First-principles data

[r²SCAN+rVV10] a 2-atom In cluster on α-cristobalite SiO2(101) with 4.9 single silanols per nm², lowest flat-lying form: minimum In–In distance within the cluster = 2.97 angstrom, shortest interatomic distance to O in the surface = 2.57 angstrom, Σq_Bader over the cluster atoms = 0.16 e, cluster-projected net spin moment, Hirshfeld scheme = 1.6 μB, E_adh (vs. isolated cluster at its as-adsorbed geometry, positive if bound) = 0.75 eV
[r²SCAN+rVV10] In ad-cluster of 4 atoms on Ru(0001), lowest-energy structure lying parallel to the surface (remark: the program warned about an electronic state): minimum In–In distance within the cluster = 3.02 angstrom, shortest interatomic distance to Ru in the surface = 2.72 angstrom, Σq_Bader over the cluster atoms = 1.02 e, cluster-projected net spin moment, Hirshfeld scheme = 0.0 μB, E_adh (vs. isolated cluster at its as-adsorbed geometry, positive if bound) = 9.57 eV
[r²SCAN+rVV10] adsorbed indium cluster of 2 atoms on single-layer WSe₂, lowest-energy structure lying parallel to the surface: minimum In–In distance within the cluster = 3.12 angstrom, shortest interatomic distance to Se in the surface = 2.89 angstrom, Σq_Bader over the cluster atoms = 0.40 e, cluster-projected net spin moment, Hirshfeld scheme = 0.0 μB, E_adh (vs. isolated cluster at its as-adsorbed geometry, positive if bound) = 1.02 eV
[r²SCAN+rVV10] adsorbed indium cluster of 6 atoms on single-layer MoS₂, energetically best mounded or standing shape: minimum In–In distance within the cluster = 2.91 angstrom, shortest interatomic distance to S in the surface = 2.85 angstrom, Σq_Bader over the cluster atoms = 0.85 e, cluster-projected net spin moment, Hirshfeld scheme = 0.0 μB, E_adh (vs. isolated cluster at its as-adsorbed geometry, positive if bound) = 1.76 eV